Calculations on CrTiMoO6 (space group P4_2nm) with r2SCAN+U yield a bandgap pressure coefficient αP of -7.3 meV/GPa, a calculated slope of Eg versus the natural logarithm of volume of 1.72 eV, a calculated dE_g^dir/d ln V of 2.37 eV, a logarithmic derivative of the magnetic moment with respect to volume of 0.28 and a modulus of hydrostatic compression of 237 GPa.